crystal  symmetry  case  theory  remark  log₁₀ cv for 50% F trapping at 100 °C (cv in vacancies per host atom)  log₁₀ cv for 50% F trapping at 400 °C (cv in vacancies per host atom)  log₁₀ cv for 50% F trapping at 800 °C (cv in vacancies per host atom)
moly disilicide  I4/mmm, No. 139  fluorine trapped by the molybdenum vacancy  r2SCAN  not checked against measurements  -58.5  -32.5  -20.5
Ti2AlN  P63/mmc, No. 194  fluorine trapped by the titanium vacancy  RPBE on rescaled r2SCAN geometries  not checked against measurements  -13.2  -7.6  -5.0